Simulation summary

Q: What does DFT (r2SCAN) give for a GaCu2Sr(10-14) slab [R-3m, No. 166]?
A: The γ_surf is 0.92 J m-2.

Task: estimate the DFT (r2SCAN) result for Al24Ti7Sb [P4/mmm, No. 123].
Answer: G-modulus 84 GPa and elastic modulus 199 GPa

Q: What does hybrid DFT (HSE06) give for CaFe2O4-type La2BaO4?
A: The electron Fermi-surface complexity factor calculated with the HSE06 hybrid functional is 1, the smallest principal electron effective mass (HSE06) is 0.58 m0, the largest principal electron effective mass (HSE06) is 1.21 m0, the minimum same-k energy spacing from the lowest conduction band to the next near the conduction band minimum in HSE06 is 0.35 eV, the assured Fermi surface complexity factor for electrons from HSE06 is 1 and the assured electron DOS mass m_de calculated with the HSE06 hybrid functional is 0.83 m0.

Task: estimate the DFT (r2SCAN) result for Pd2GdSi2 [I4/mmm, No. 139].
Answer: net magnetic moment μ 0.00 Bohr magnetons per atom

Q: What does a hydrogen-like model (on r2SCAN's band mass) give for Ga incorporated on the Ge sublattice (Ga_Ge) in pyrite-type GeN2 [Pa-3, No. 205] (remark: a hydrogen-like estimate)?
A: The deepest defect transition level, from the nearer of the VBM and CBM is 0.05 eV and the acceptor ionization energy ΔE_A from the valence band edge is 0.05 eV.

Q: What does the study of adsorption in HSE06 (starting from r2SCAN's structures) give for a Nb5TiC4(100) slab [C2/m, No. 12]?
A: The HSE06 adsorption energy of H is -1.21 eV, the HSE06 adsorption energy of N is -4.25 eV and the E_ads(H) − E_ads(N) (HSE06) is 3.041 eV.

Task: estimate the hybrid DFT (HSE06) result for SnZrO3 [Pbam, No. 55].
Answer: net magnetic moment μ 0.00 Bohr magnetons per atom

Q: What does DFT (r2SCAN) give for Tc6Sc4Si8C [P1, No. 1] (treated as non-magnetic)?
A: The average volume per atom is 14.3 A^3/atom.